First-principles data

| crystal | case | theory | remark | solute binding energy at the most stable site relative to a substitutional site in bulk Ru, negative if bound [eV] |
|---|---|---|---|---|
| In at the (11-24)[1-100] symmetric tilt grain boundary in hcp Ru | one solute atom per 0.65 nm² | DFT (PBEsol) | the same calculation in r2SCAN missed its lab check | -1.35 |